compound	case	theory	remark	minimum formation energy across sites in the -1 charge state (O–H configuration with two electrons trapped nearby) [eV]
hydrogen interstitial (H_i) in a-In-Si-Zn-O with In:Si:Zn = 3:1:2	145-atom sample no. 5, Fermi level at the conduction band minimum, against ½H2	HSE06 (relaxed in HSE06)	a learned potential made the glass; not checked against measurements; includes a lasting rearrangement of the glass	-0.44